Computed values

Compound, Space group, System, Functional, Remark, Result
amorphous In-Ga-Zn-O (In:Ga:Zn = 1:2:1), -, "O atom (of a hydroxyl; neighbours Ga at 1.89 Å (which has 4 O), In at 2.23 Å (6 O); H at 0.975 Å; 0.98 Å from the defect) at interstitial H (charge +1; as a hydroxyl; nearest metals Ga at 2.5 Å, In at 2.7 Å, In at 3.0 Å, Zn at 3.0 Å and Ga at 3.1 Å)", DFT-r2SCAN, "not checked against measurements; a learned potential made the glass; without the cell's charged background, about 0.2 eV higher per unit of positive charge; with the core hole its sign may differ", "ΔEB(O 1s, initial state) with respect to the pristine-film O average 1.02 eV; change in the atom's initial-state O 1s binding energy on introducing the defect 1.69 eV"
amorphous In-Ga oxide (In:Ga = 1:5), -, "O atom (bonded to 1 In and 2 Ga; 3.55 Å from the defect) at interstitial H (charge +1; as a hydroxyl; nearest metals Ga at 2.3 Å, Ga at 2.5 Å, Ga at 2.7 Å, In at 2.9 Å and In at 3.1 Å)", DFT-r2SCAN, "not checked against measurements; a learned potential made the glass; without the cell's charged background, about 0.2 eV higher per unit of positive charge; with the core hole its sign may differ", "ΔEB(O 1s, initial state) with respect to the pristine-film O average 0.17 eV; change in the atom's initial-state O 1s binding energy on introducing the defect 0.36 eV"
diamond cubic silicon, Fd-3m, "substitutional Ga complexed with substitutional Ga, spin magnetic moments of 0 and 1 μB in charge states 0 and -1, respectively", HISS, "such barriers missed their lab check, and real ones can be far lower", "Marcus barrier for conduction-band electron capture by the 0 charge state 0.08 eV; non-radiative hole-capture barrier by Marcus theory, starting from charge state -1 0.08 eV"
bare (10-10) surface of AlN, -, "band of the antisymmetric Al-N stretch of N bonded to three Al and Hf (the 3rd highest in wavenumber of 3 such; one mode per cell) at the reacting site after the step Hf(NMe2)4 → Hf(NMe2)3* + NMe2*, lateral cell size 0.9 nm²", DFT-PBEsol, not checked against measurements; the product may have lower forms, infrared intensity per cell for polarization perpendicular to the surface 0.6 km/mol
fluorite calcium fluoride, -, "Cl_i diffusion, path: the lowest for long-range travel, charge +1", DFT-HSE06, not checked against measurements, "migration energy ΔEm 1.04 eV; activation volume for migration (positive when the barrier increases with pressure) -2.0 Å³; rate of change of the diffusion barrier with equibiaxial tensile strain in the (001) plane, lowest value over orientations -3 meV/%; strain derivative of the migration barrier for biaxial strain in the (001) plane (tensile positive), maximum over orientations 25 meV/%; lowest (signed) strain coefficient of the migration energy among orientations, under uniaxial tension along [110] -28 meV/%; maximum strain derivative of the migration barrier over orientations, uniaxial stress along [110] (tensile strain positive) 41 meV/%"
non-polar orthorhombic (Pbcn) Hf0.5Zr0.5O2 with Sn on 6.25% of the cation sites, -, "clamped to the polar phase's (001) plane at 0% biaxial strain, in its own lowest orientation, one quasi-random Hf15Zr15Sn2O64 cell", HSE06 on r²SCAN+rVV10 geometries, not checked against measurements, calculated bandgap (counting any defect levels) 5.8 eV
"wurtzite CdSe (P6₃mc) in which 2.78% of the Se sites hold Cl, a dopant density of 4.9×10²⁰ cm⁻³", -, "non-SOC calculation, ordered array of charge-neutral dopants, undoped r2SCAN+rVV10 cell parameters", HSE06 on r²SCAN geometries, this method missed its lab check, Burstein–Moss shift of the undoped host at the same electron concentration in the rigid-band approximation 1.262 eV; optical mass for the same number of electrons added to the frozen bands of the undoped host 0.315 m_0; unscreened plasmon energy of the undoped host at matched electron density in the rigid-band approximation (RBA) 1.46 eV
amorphous In-Ga-Zn oxide (In:Ga:Zn = 2:1:1), -, metal with a share of the trapped electrons at an O vacancy holding one H (charge -1; with two electrons trapped on metals), HSE06 on r²SCAN geometries, "such values missed their lab check, which had only other elements; a learned potential made the glass; most sites may ionize in a larger cell; some sites aren't minima in HSE06; some sites include a lasting rearrangement of the glass; most sites are probably less stable than at charge +1", mean absolute nuclear quadrupole coupling constant C_Q of indium-115 across 33 sites where that atom is indium 279 MHz; lower end of the range of ¹¹⁵In C_Q magnitudes at 33 indium sites 170 MHz; ¹¹⁵In C_Q magnitude (max. of 33 In sites) 393 MHz; variability (1 SD) in the magnitude of the ¹¹⁵In QCC (C_Q) across 33 In-occupied sites 65 MHz; average absolute ¹¹⁵In quadrupole coupling constant C_Q for the 8 sites where In is bonded to 3 O 267 MHz; average absolute ¹¹⁵In quadrupole coupling constant C_Q for the 14 sites where In is bonded to 4 O 295 MHz
HfZrO4 (HZO), Cmmm, "Mn in an interstitial position, μi = μi(pure element) for every species", DFT-HSE06, a lower state may be missing; an unsure finite-size correction; a hybrid suits this metal reservoir poorly; not checked against measurements, "E_f(q = +5, EF = E_VBM) -9.69 eV"
the reaction NiCl* → Ni* + Cl* on Ni-terminated δ-Ni2Si(100) (axes b < a < c) precovered with 15.3 Si per nm², -, 1.05 nm² cell, r²SCAN+rVV10//rev-vdW-DF2, "the same calculation in rev-vdW-DF2 missed its lab check on clean surfaces' barriers; the barrier may be far too high, as the path may not begin at the reactant's lowest pose", "reverse barrier referenced to the products adsorbed separately 0.91 eV; transition-state destabilisation relative to the clean surface, both energies referenced to the gas (positive = less stable) 0.27 eV"
8-formula-unit BaTiO3 perovskite supercell with 1 Mg substituted for Ti and 2 La for Ba, -, "stress-free monoclinic Cm phase, most stable ordering found, pseudocubic frame with a ≤ b ≤ c", r²SCAN+rVV10, not checked against measurements; functionals disagree on whether it's polar; includes local shifts around the defects, average polar displacement of Ti along a 0.027 Å; average Ti polar off-centering along b 0.089 Å; average Ti polar off-centering along c 0.089 Å
MgO, Fm-3m, "B on Mg's site next to a vacancy of O, charge 0, spin 1/2, about Cs symmetry, nucleus: O with 5 Mg at 1.96 to 2.05 Å, 2.81 Å from the atom with the most spin, mean of 2 alike", DFT-HSE06, -, ¹⁷O Fermi contact term -27.3 MHz; uniaxial hyperfine constant b of the oxygen-17 nucleus (A∥ = a + 2b) -4.50 MHz; e²qQ/h for ¹⁷O 1.66 MHz; EFG asymmetry (Vxx − Vyy)/Vzz 0.10; N↑ − N↓ in the atom's Voronoi cell 0.036 electrons; site-projected net spin of s character (PAW sphere) 0.003 electrons
monoclinic hafnium dioxide, -, "H in an interstitial position complexed with W incorporated on the Hf sublattice, spin magnetic moments of 0 and 1 μB in charge states +3 and +2, respectively", DFT-HSE06, the pair isn't bound at some charges; such values missed their lab check, "ΔE_rel at q = +3, initial geometry q = +2 0.90 eV; Huang–Rhys factor in charge state +3, starting from the geometry of charge state +2 17; effective phonon energy ħΩ in charge state +3, along the +3/+2 configuration coordinate 47 meV; ΔE_rel at q = +2, initial geometry q = +3 0.94 eV; Huang–Rhys factor in charge state +2, starting from the geometry of charge state +3 17; effective phonon energy ħΩ in charge state +2, along the +3/+2 configuration coordinate 46 meV"
SiH3N(CH3)2 adsorbed on Ni/Si-terminated NiSi(111) precovered with 1.9 (EtCp) per nm², -, 1.54 nm² cell, rev-vdW-DF2, this method missed its lab check on clean surfaces, "adsorption energy, with more negative values meaning stronger binding -0.74 eV"
gaseous MgCl(SH), -, name: chloro(sulfanyl)magnesium, binary-encounter-Bethe (BEB) theory on Hartree-Fock orbitals with an ωB97M-V threshold, this method missed its lab check, maximum total EI cross section 9.94 Å²
NbN, P-6m2, "Ag migration by the vacancy mechanism, on Nb's site, paired with a vacancy of Nb, rich limits set by the pure elements or spontaneous vacancies, ignoring other compounds", PBEsol on r²SCAN geometries, the same calculation in r2SCAN missed its lab check; diffusion in real samples may be far faster, "activation energy of diffusion with equilibrium vacancies, Nb-rich 5.83 eV; activation energy of diffusion with equilibrium vacancies, N-rich 3.17 eV"
reaction Ru(CH2CHCH2)2(cod)* → Ru(cyclo[CCH2CH2CHCHCH2CH2CH])(CH2CHCH2)2* + H* on Ru(0001) precovered with 7.5 CO per nm², -, "1.59 nm² cell, cod: 1,5-cyclooctadiene", harmonic transition-state theory on RPBE//rev-vdW-DF2, "the barrier may be too high, as the path starts above the reactants' lowest state; any barrier to entering the layer is left out; may be too fast, as any rise to the separated fragments isn't counted", "log10(sr) at 300 °C, with sr the reactive sticking coefficient without blocking by the layer -39.1"
oxygen vacancy (V_O) in amorphous indium gallium zinc oxide with In:Ga:Zn = 1:3:6, -, "N = 154 atoms, sample 8", HISS + transition-state theory with r²SCAN prefactors, a learned potential made the glass; not checked against measurements, "activation energy of the defect's diffusivity at charge +2, 100 to 400 °C 1.01 eV; lg(D0 / cm² s⁻¹), charge state +2, Arrhenius fit over 100–400 °C -1.8"
amorphous indium zinc oxide with an atomic In:Zn ratio of 1:3, -, "O atom (of a hydroxyl; neighbours Zn at 2.06 Å (which has 4 O), Zn at 2.07 Å (4 O), In at 2.18 Å (6 O); H at 0.979 Å; 0.98 Å from the defect) at interstitial H (charge +1; as a hydroxyl; nearest metals Zn at 2.3 Å, Zn at 2.5 Å, Zn at 2.5 Å, Zn at 2.5 Å and In at 2.6 Å), 1 eV broadening applied, energy calibrant: measured ZnO peak", r²SCAN with half a core hole, such values missed their lab check; a learned potential made the glass, "onset energy of the oxygen K-edge NEXAFS spectrum at the 0.25 Mb level 533.70 eV; E_centroid (O K-edge XAS, 528–548 eV) 539.94 eV; X-ray energy at which the O K-edge absorption has its only peak 539.3 eV"
gas-phase dissociative electron attachment e⁻ + Te(OH)(OtBu) → Te(OH) + OtBu⁻, -, -, PBE0-D3(BJ)//ωB97X-D3(BJ), not checked against measurements, thermochemical threshold at 0 K 0.68 eV
Al3Sc (scandium trialuminide), Pm-3m, "L1_2 structure, at 4 GPa hydrostatic pressure, uniaxial tension along [111], other stresses relaxed, stress and strain measured from the pressurized state", DFT-r2SCAN, -, volume change at 15% tensile strain 11.7 %
β-Si3N4(0001) with 6.0 NH2 and 6.0 NH per nm², -, "band of the N-H stretch of weakly hydrogen-bonded NH bonded to two Si (2 modes per cell) at the reacting site before the step Ru(dmbd)(CO)3 → Ru(dmbd)(CO)2* + CO (dmbd = 2,3-dimethylbutadiene), 1.5 nm² cell", r²SCAN+rVV10, such values missed their lab check in r2SCAN+rVV10; rough for a hydrogen-bonded group, anharmonic vibrational frequency in the Morse approximation 3222 cm^-1
BN (boron nitride), F-43m, "vacancy on the N sublattice complexed with S incorporated on the N sublattice, q = +1, S = 1/2, approximate Cs symmetry", r²SCAN on HSE06 geometries, "a lower, rearranged state exists", net spin magnetization summed over all B sites 0.83 electrons; net spin magnetization summed over all N sites 0.16 electrons; net spin magnetization summed over all S sites 0.01 electrons
the reaction Ru(C6H6)(chd)* → Ru(C6H6)* + chd* on Al-terminated RuAl(100) precovered with 1.2 chd per nm², -, "1.61 nm² cell, chd: 1,3-cyclohexadiene", harmonic transition-state theory on RPBE//rev-vdW-DF2, "no saddle, and the path may rise further; may be too fast, as any rise to the separated fragments isn't counted; the reactant is unbound in this method, so this means little", log₁₀ of the forward rate constant kf (s⁻¹) at 200 °C -28.8; log₁₀ of the forward rate constant kf (s⁻¹) at 300 °C -21.7; log₁₀ of the forward rate constant kf (s⁻¹) at 400 °C -16.6